rhombohedral RbYTlInI6 [R3] | PET-MAD-S 1.6 (machine-learned potential) | K0 10 GPa
monoclinic ZrSnO4(0 0 1) [C2/c], slab thickness = 3.8 Å | PBEsol | IP 6.79 eV
scheelite-type YAsO4 | r²SCAN | formation energy -2.66 eV atom⁻¹
tetragonal Ti2IrPdCu2Al2 [P-4m2], Au_Pd, on 1 of 4 sublattice sites | r²SCAN | unit cell dimension a 4.304 Å | cell parameter along the c axis 6.114 Å | ⟨d⟩ from the doped site to its 8 NNs 2.679 Å | change in average atomic volume 0.633 %
rhombohedral YScN2 [R3m], neutral N_i, supercell size: 48 atoms | r²SCAN | total spin moment per cell 1 Bohr magnetons
triclinic TiMo3Se7Te [P1], S_Se (site 3 of 7), on 1 of 14 sublattice sites | HSEsol+SOC | DOS within ~0.4 eV of EF 0.216 states/eV per atom
trigonal LaGaN2 [P3121] | SOGGA | atomic volume 14.8 Å^3/atom
orthorhombic MnFe3PtNi3(1 0 0) [Imm2], slab thickness = 8.9 Å | r²SCAN | WF 4.50 eV
cubic Au4Al [P213] | r2SCAN+SOC | calculated electronic band gap 0.00 eV [lab value: band gap 0 eV (a metal, no gap)]
Sc4RhPd2Ga [R-3m], (10-10) surface, 4.0 Å film | r²SCAN | calculated electronic band gap 0.00 eV
trigonal Ga4Al4Te3Se5 [P3m1], neutral v_Te (site 1 of 3), 48-atom cell, chemical potentials of the pure elements | rVV10 | E_f 1.83 eV
rhombohedral Cs5AuAs2 [R-3m] | PBEsol | formation energy -0.42 eV atom⁻¹
hexagonal ZrO [P-62m], Mg substituting for Zr (6-fold site), 1 in 18 | PBEsol | DOS within ~0.4 eV of EF 0.171 states/eV per atom
rhombohedral RbK2LaBr6 [R3], neutral v_La, supercell size: 40 atoms | PBEsol | total spin moment per cell 3 Bohr magnetons | maximum atom-resolved spin moment 0.425 Bohr magnetons
SrTiN2, (100) film, about 10 Å thick | LDA | calculated electronic band gap 1.20 eV
MnP-type PtGe [Pnma], (110) surface, 9.4 Å film | MACE-MPA-0 (machine-learned potential) | specific surface energy 1.08 J m⁻²